Computed values

## monoclinic Bi14Mo5O36 in C2, holes
r2SCAN+SOC results
remark: The holes are so heavy that they may hop rather than move in bands, which the calculation assumes
S (900 K, doping 1e+18 cm⁻³): 832 uV/K
S (900 K, doping 1e+19 cm⁻³): 634 uV/K
S (900 K, doping 1e+20 cm⁻³): 436 uV/K
S (900 K, doping 1e+21 cm⁻³): 238 uV/K

## triclinic ordered SrHf0.75Zr0.25O3 in P-1, electrons
r2SCAN+SOC results
S (900 K, doping 1e+18 cm⁻³): -695 uV/K
S (900 K, doping 1e+19 cm⁻³): -497 uV/K
S (900 K, doping 1e+20 cm⁻³): -305 uV/K
S (900 K, doping 1e+21 cm⁻³): -139 uV/K

## orthorhombic BaLu2O4 in Pnma, electrons
r2SCAN+SOC results
S (900 K, doping 1e+18 cm⁻³): -589 uV/K
S (900 K, doping 1e+19 cm⁻³): -391 uV/K
S (900 K, doping 1e+20 cm⁻³): -202 uV/K
S (900 K, doping 1e+21 cm⁻³): -63 uV/K

## wolframite-type scandium tantalate, electrons
r2SCAN+SOC results
S (900 K, doping 1e+18 cm⁻³): -861 uV/K
S (900 K, doping 1e+19 cm⁻³): -663 uV/K
S (900 K, doping 1e+20 cm⁻³): -465 uV/K
S (900 K, doping 1e+21 cm⁻³): -266 uV/K